A surface Ga atom (bonded to 4 O, and to S of the adsorbate; 2.4 Å below the adsorbate-free surface's top heavy atom) beside intact adsorbed EtSH on amorphous InGaZnO4 with 6.9 OH groups/nm² (adsorbed at an areal density of 0.86/nm²) was studied in PBEsol ΔSCF on r²SCAN+rVV10 geometries (remark: its lab check passed, but had no case like this; one small patch, and a learned potential made the glass; the surface is metastable, as it has a lower form), where its binding energy offset of the gallium 2p3/2 photoemission peak from the substrate's own peak equals 0.46 eV.